We ran PET-MAD-S 1.6 (machine-learned potential) on BaPt2 in Fd-3m and found that its bulk modulus B_0 is 111 GPa.
When Li3PS2Se2 in P-421m (Cmm2 chemical order, 29% hetero-pairs) is calculated with r²SCAN+SOC (remark: doubtful: it includes the strain energy of another functional's geometry), the relative energy vs. Fmm2 ordering is -21.45 meV/atom.